Q: What does HSE06 ΔSCF on r2SCAN geometries give for an O atom (of a hydroxyl; neighbours Ga at 1.88 Å (which has 4 O), Zn at 1.93 Å (4 O); H at 1.005 Å; 1.0 Å from the defect) at interstitial H (charge +1; as a hydroxyl; nearest metals Ga at 2.5 Å, Zn at 2.5 Å, Zn at 2.9 Å, In at 3.1 Å and In at 3.4 Å) in amorphous InGaZnO4 of low density (5.24 g/cm³) (remark: a learned potential made the glass; without the cell's charged background, about 0.2 eV higher per unit of positive charge)?
A: The ΔEB(O 1s) with respect to the pristine-film O average is 1.32 eV.

Task: estimate the HSE06 ΔSCF on r2SCAN+rVV10 geometries result for an O atom (bonded to C and Al) of intact adsorbed Al(OMe)3 on OH-terminated α-cristobalite SiO2(101) bearing 4.9 single Si–OH groups per square nanometer (at a coverage of 0.61/nm²) (remark: not checked against measurements).
Answer: core-level O 1s binding-energy shift (relative to O bonded to C and Al in gaseous Al(OMe)3) -0.81 eV